Calculated properties

[r²SCAN] CdMg4Se6Zn in C2/m, No. 12: polycrystalline transverse sound velocity = 2.764 km s⁻¹, Debye characteristic temperature from elastic data = 333.5 K
[PBEsol] Hg2S3SeSi in P1, No. 1: polycrystalline transverse sound velocity = 1.770 km s⁻¹, Debye characteristic temperature from elastic data = 205.4 K
[PET-MAD-S 1.6 (machine-learned potential)] ScAlF6 in R-3: polycrystalline transverse sound velocity = 3.569 km s⁻¹, Debye characteristic temperature from elastic data = 487.8 K
[HSE06] Ir4Pb5Sn3 in P-43m, No. 215: polycrystalline transverse sound velocity = 1.488 km s⁻¹, Debye characteristic temperature from elastic data = 175.8 K
[PBEsol] AlAsBSb in Pmm2, No. 25: polycrystalline transverse sound velocity = 3.173 km s⁻¹, Debye characteristic temperature from elastic data = 382.6 K
[PBEsol] Cd3PbS4 in Pm-3m, No. 221: polycrystalline transverse sound velocity = 2.234 km s⁻¹, Debye characteristic temperature from elastic data = 268.9 K
[r²SCAN] Al2Cr3Ti in P4/mmm, No. 123 (remark: doubtful): polycrystalline transverse sound velocity = 4.389 km s⁻¹, Debye characteristic temperature from elastic data = 592.7 K
[N12] Bi2CaO6Sr in R3, No. 146: polycrystalline transverse sound velocity = 2.486 km s⁻¹, Debye characteristic temperature from elastic data = 333.7 K